First-principles data

Compound  Theory  Remark  Result
a single Ni adatom at a B step (with a triangular microfacet) of Pd(111)  transition-state theory on PBEsol  the same calculation in r2SCAN+rVV10 missed its lab check on barriers  hopping rate per path for step descent at 25 °C 0.98 s⁻¹; hopping rate per path for step descent at 100 °C 310 s⁻¹; hopping rate per path for step descent at 250 °C 220000 s⁻¹; hopping rate per path for step descent at 400 °C 8.5e+06 s⁻¹
stepped Pt(100) surface with a single Au adatom at a close-packed step  transition-state theory on r²SCAN+rVV10  this method missed its lab check on barriers; the program warned about an electronic state  hopping rate per path for step descent at 25 °C 9.7 s⁻¹; hopping rate per path for step descent at 100 °C 1800 s⁻¹; hopping rate per path for step descent at 250 °C 710000 s⁻¹; hopping rate per path for step descent at 400 °C 1.9e+07 s⁻¹
lone aluminum adatom at an A step on Al(111) whose edge has antimony in every second site  transition-state theory on r²SCAN+rVV10  this method missed its lab check on barriers; the adatom is metastable, as it's lower once it enters or rearranges the surface; the added element's arrangement is assumed  hopping rate per path for step descent at 25 °C 72000 s⁻¹; hopping rate per path for step descent at 100 °C 2.4e+06 s⁻¹; hopping rate per path for step descent at 250 °C 1.4e+08 s⁻¹; hopping rate per path for step descent at 400 °C 1.3e+09 s⁻¹
a single Ir adatom at a B step (with a triangular microfacet), with Ge in every second site of its edge, of Ir(111)  transition-state theory on RPBE with r²SCAN+rVV10's prefactor  the same calculation in r2SCAN+rVV10 missed its lab check on barriers; the adatom is metastable, as it's lower once it enters or rearranges the surface; the added element's arrangement is assumed  hopping rate per path for step descent at 25 °C 110 s⁻¹